Simulation summary

RPBE on r2SCAN geometries gives ruthenium hopping between interstitial positions in elemental tantalum (space group Im3̄m) (remark: not checked against measurements; a lower path may be missing) a formation energy of the highest transition state for Ru migration, referenced to bulk Ru of 3.26 eV. HSE06 (relaxed in HSE06) predicts that low-density amorphous InGaZnO₄ (4.75 g/cm³) with one O atom replaced by F (original local environment of the O site: 1 Ga at 1.88 Å, 1 Zn at 2.01 Å, 2 In at 2.26 and 2.45 Å) (remark: a learned potential made the glass; not checked against measurements; one site in one model) has a (+/−) transition level below the conduction band of -0.01 eV. r2SCAN+rVV10 with HSE06 band edges + a hydrogenic model with r2SCAN's band mass gives iodine at the arsenic position in indium monoarsenide (under the most favourable growth conditions for the dopant, Δμ_I = -1.06 eV and Δμ_As = -0.72 eV relative to the elemental phases) (remark: not converged with the cell's size; not checked against measurements) a formation energy in the +1 charge state with the Fermi level at the valence band maximum of 0.40 eV and a formation energy in the 0 charge state with the Fermi level at the valence band maximum of 0.82 eV. ωB97X-D3(BJ) gives the gas-phase oxidative addition Ir(MeCp) + CH3OH → IrH(CH3O)(MeCp) an entropy change of the reaction at 298 K and 1 bar of -178.9 J/(mol K) and a ΔZPVE from reactants to products of 1.9 kJ/mol. RPBE predicts that pseudomorphic V on Nb(110) (remark: the same calculation in r2SCAN+rVV10 missed its lab check on wetting) has an energy per atom to add ML 1, referenced to strain-free bulk metal (negative if wetting) of 0.27 eV, a formation energy per atom of monolayer 2 relative to the unstrained bulk metal of 0.02 eV, a formation energy per atom of monolayer 3 relative to the unstrained bulk metal of 0.11 eV, a surface energy change Δγ at 1 ML, with the film metal referenced to its bulk of 0.56 J/m2, an average energy per atom to desorb the whole first monolayer as free atoms of 4.56 eV and a subsurface burial energy of the first monolayer, per atom (negative if burial is favored) of -0.17 eV. r2SCAN gives a Ga atom (bonded to 5 O; 3.53 Å from the defect) at an O vacancy holding one H (charge +1; as H on metal; the missing O was bonded to 2 In and 2 Ga; nearest metals In at 2.0 Å, Ga at 2.3 Å, In at 2.3 Å, Ga at 2.4 Å and In at 2.9 Å) in amorphous oxide with a metal composition of In:Ga:Zn = 3:2:1 (remark: not checked against measurements; a learned potential made the glass; without the cell's charged background, about 0.2 eV higher per unit of positive charge; with the core hole its sign may differ) an initial-state Ga 1s core-level binding energy shift relative to the Ga average in the defect-free film of -0.15 eV and an initial-state Ga 1s core-level shift (CLS) from the same atom's binding energy in the pristine structure of 0.02 eV. HSE06 predicts that a gallium–boron defect pair (Ga(Si)–B(Si)) in elemental silicon (q = -1, S = 1/2, approximately C_3v symmetry) (remark: probably depends on the cell's size) has an integrated spin density summed over all B sites of 0.24 electrons, an integrated spin density summed over all Ga sites of 0.11 electrons and an integrated spin density summed over all Si sites of 0.65 electrons. r2SCAN gives an O atom (bonded to 2 In and 1 Zn; to 2 In and 2 Zn without the defect; 1.64 Å from the defect) at interstitial H (charge +1; as a hydroxyl; nearest metals Zn at 2.4 Å, In at 2.7 Å, In at 2.9 Å, In at 2.9 Å and In at 2.9 Å) in amorphous oxide with a metal composition of In:Ga:Zn = 5:1:3 (remark: such values missed their lab check; a learned potential made the glass; includes a lasting rearrangement of the glass) a ¹⁷O quadrupole coupling constant (C_Q) of 3.35 MHz and a quadrupolar asymmetry parameter η_Q of 0.39.